Task: estimate the HSE06 result for InPd5 [R32, rhombohedral].
Answer: lowest optical phonon at the zone centre (negative if imaginary) 74.98 cm⁻¹

Q: What does PET-OMat-S (machine-learned potential) give for WVNb2 [Fm-3m, cubic]?
A: The lowest optical phonon at the zone centre (negative if imaginary) is 157.8 cm⁻¹.

Q: What does PBEsol+D3(BJ) give for HgMg3S4 [Cmmm, orthorhombic]?
A: The energy of formation is -1.42 eV/atom.

Task: estimate the r2SCAN result for Al2PtCu [Cmmm, orthorhombic].
Answer: density of states within about 0.2 eV of the Fermi level 0.233 states/eV per atom, Drude plasma energy (mean over directions) 7.529 eV and resistivity times mean free path, ρλ (mean over directions) 9.806 10⁻¹⁶ Ω m²

Q: What does vdW-DF3-opt2 give for Bi2Ag3K3 [R-3m, rhombohedral]?
A: The energy of formation is -0.28 eV/atom.

Task: estimate the r2SCAN+D3(BJ) result for PtSeTe [P-3m1, trigonal] (under uniaxial strain of -2.25% in the [1-100] direction).
Answer: lowest optical phonon at the zone centre (negative if imaginary) 34.52 cm⁻¹

Task: estimate the HSE06 result for Ru2LaGeP [I4mm, tetragonal] (biaxially strained by -1% in the (001) plane).
Answer: volume 17.4 Å³/atom

Q: What does r2SCAN+D3(BJ) give for SnNbS4 [C2/m, monoclinic]?
A: The density of states within about 0.4 eV of the Fermi level is 0.352 states/eV per atom.

Task: estimate the PBEsol result for AlInZn3Se3S3 [P1, triclinic].
Answer: static permittivity 9.9

Task: estimate the vdW-DF-cx result for TaVIr6Al4 [I4/mmm] (-1.2% uniaxial strain along [001]).
Answer: density of states within about 0.4 eV of the Fermi level 0.381 states/eV per atom

Q: What does LDA give for Cu3Pt2 [C2/m, monoclinic]?
A: The density of states within about 0.2 eV of the Fermi level is 0.545 states/eV per atom.

Task: estimate the HSE06 result for PtRh2Nb3 [P4/mmm, tetragonal].
Answer: volume 15.6 Å³/atom